Formula  Space group  Case  Theory  Remark  ΔEf [eV/atom]
ZrNbVMn  Pmma, No. 51  (2,2) superlattice  r2SCAN meta-GGA  -  0.12
Hf2Sc4CuAu  Pmmm, No. 47  (1,1) superlattice  BEEF-vdW  -  -0.23
Sr2Y2O4IBr  P4mm  2 + 2 superlattice  r2SCAN meta-GGA  -  -3.14
Co8N  Fm-3m, No. 225  -  DFT-LDA  doubtful: it includes the strain energy of another functional's geometry  -0.04